DFT results

At the r2SCAN with semicore states level, a Zn atom (bonded to 5 O at 1.87 to 2.26 Å) in non-crystalline InGaZnO4 (defect-free, quenched sample 5) (remark: such values missed their lab check; a learned potential made the glass) shows an electric quadrupole interaction constant C_Q(⁶⁷Zn) of 28.8 MHz.